## Cu1 O3 Pb1 Sr1 [Imm2], using the BaSrCuO₃ cell parameters
DFT (PBE) results
near-Fermi-level density of states (DOS, window half-width ≈ 0.2 eV): 0.122 states/eV per atom

## I2 Pb1 [Cmce]
rev-vdW-DF2 results
crystal density: 5.912 g/cm3
avg. NN distance rNN: 3.239 angstrom
lattice parameter a: 4.601 angstrom
b-axis length: 7.793 angstrom
c-axis lattice parameter: 14.45 angstrom
⟨d⟩ from the I site to its 3 NNs: 3.244 angstrom
experiment: I2 Pb1 (P-3m1): density = 6.2 g/cm³ (300 K)

## Co1 Gd2 Mn1 Pb2 [P4̄m2]
DFT (PBEsol) results
magnetic moment: 3.08 Bohr magnetons per atom

## monoclinic Cr₃Se₄
DFT-LDA results
magnetic moment: 1.39 Bohr magnetons per atom

## ordered W₀.₅Mo₀.₅Se₁.₅Te₀.₅ [P3m1], uniaxially strained by -0.75% along [11̄00]
PBE+D3(BJ) results
V/N: 20.7 Å^3/atom

## stannite CuZn₂InSe₄, at 1 GPa
DFT (PBE) results
(V − V0)/V0: -1.733 %

## Ni3Al4 [C2/m]
AM05 results
remark: doubtful: it includes the strain energy of another functional's geometry
E_form: -0.52 eV atom⁻¹

## C2 V1 Zr1 [P4/mmm], biaxially strained by +3% in the (001) plane
DFT (PBE) results
V/N: 11.7 Å^3/atom

## Ba3 O9 Ti2 Zr1 [P3̄m1]
DFT (PBEsol) results
modulus of rigidity (Hill average): 108.5 GPa
polycrystalline Young's modulus (Hill): 269.3 GPa
single-crystal elastic constant C11: 318.7 GPa
single-crystal elastic constant C12: 101.7 GPa
single-crystal elastic constant C13: 100.8 GPa

## Te2 V1, free-standing 2D crystal
DFT (PBEsol) results
avg. NN distance rNN: 2.680 angstrom
thickness excluding van der Waals radii: 3.498 angstrom
lattice parameter a: 3.516 angstrom
⟨d⟩ from the V site to its 6 NNs: 2.680 angstrom

## Lu3 S1 Sc5 [P6̄2m]
r²SCAN+SOC results
near-Fermi-level density of states (DOS, window half-width ≈ 0.2 eV): 1.082 states/eV per atom

## Ni7 Si4 [P6̄m2]
PET-OMat-S (machine-learned potential) results
lowest zone-center optical phonon frequency (negative if imaginary): 62.40 1/cm